Computed values

Q: What does transition-state theory on optB88-vdW//r2SCAN+rVV10 give for the reaction HfCl4 → HfCl3* + Cl* at a full inhibitor layer of ethanol (bound by EtOH → C2H5O* + ½ H2; 6.7 per nm²), less one molecule per cell, on TiN (100), bare (surface cell area 1.78 nm², p = 10 Pa) (remark: not checked against measurements; from a constrained structure, not a true saddle; the rate leaves out the wait in a deeper state, so may be far too fast; the top may be a constrained point on the way into the layer; with estimated vibrations)?
A: The log10 of the net rate per site in s⁻¹ at 150 °C, ignoring competing reactions is 3.2, the log10 of the net rate per site in s⁻¹ at 250 °C, ignoring competing reactions is 2.5 and the log10 of the net rate per site in s⁻¹ at 350 °C, ignoring competing reactions is 2.1.